an isolated pair of neutral Na and Pb atoms, lowest electronic state found, head-on collision, by centre-of-mass energy / scalar-relativistic r²SCAN (remark: not checked against measurements; lacks spin-orbit coupling, which matters here) / distance of closest approach at 1 eV: 2.081 Å / distance of closest approach at 3 eV: 1.901 Å / distance of closest approach at 10 eV: 1.612 Å / distance of closest approach at 30 eV: 1.328 Å / distance of closest approach at 100 eV: 1.043 Å